Computed values

1. barium niobium oxide (Ba3Nb16O23) [Cmmm]: r2SCAN average volume per atom 13 Å^3/atom
2. (101) intermetallic Hf4Al5 surface [I4/mmm]: r2SCAN surface energy γ 1.9 J/m²
3. ScSbS3 [P21/m]: HSE06 average volume per atom 25 Å^3/atom
4. half-Heusler ZrIrAs [F-43m]: G0W0@r2SCAN (with r2SCAN's spin-orbit coupling added) calculated direct QP gap (G₀W₀+SOC) 0.65 eV, calculated direct QP gap minus fundamental QP gap (G_0W_0, SOC included) 0.00 eV
5. zinc hafnium nitride (ZnHfN2) [P3m1]: r2SCAN+rVV10 average volume per atom 12 Å^3/atom
6. titanium molybdenum boride (TiMo2B2) [P4/mbm]: r2SCAN formation energy -0.7 eV per atom
7. titanium tantalum boride (Ti2Ta3B6) [Cmmm]: r2SCAN formation energy -0.9 eV per atom
8. ZnAlON [Pmc21]: derived from AMSET without the carriers' screening of phonons (r2SCAN's bands fitted to HSE06's, with spin-orbit coupling), and from the phonons' Boltzmann equation (r2SCAN) peak p-type ZT at room temperature with the calculated lattice thermal conductivity 0.0061
9. barium bismuth oxide (BaBi2O5) [Cmcm]: r2SCAN total magnetic moment per atom 0.0 μ_B/atom
10. InCr(BO3)2 [R-3]: HSE06 with independent particles, at long wavelengths zero-frequency IPA birefringence from the HSE06 band structure 0.084, long-wavelength refractive index (HSE06-IPA) 1.85
11. AgZn2AlS4 [I-42m]: HSE06 calculated band gap E_g 3.1 eV
12. rhombohedral FeF3 [R-3c]: r2SCAN+U shear elastic modulus 37 GPa, Young's modulus 75 GPa